crystal; symmetry; system; method; result
CdI3; C2, monoclinic; neutral I vacancy (site 1 of 4), 32 atoms per supercell; GGA-PBEsol; "net μ_spin per cell 1 μB; largest local spin magnetic moment μ_spin 0.175 μB"
Pb2O3; P21/c; (001) surface, 7.2 Å film; HSE; ionisation energy 6.10 eV
MgPt5P; P4/mmm, tetragonal; Se incorporated on the P sublattice, substitution level 1/4; GGA-PBEsol; density of states N(E) averaged over approximately E_F ± 0.4 eV 0.380 states/eV per atom
ZrTa4C5(110) slab; I4/mmm, tetragonal; 9.0 Å slab; GGA-PBEsol; γ_surf 1.70 J/m2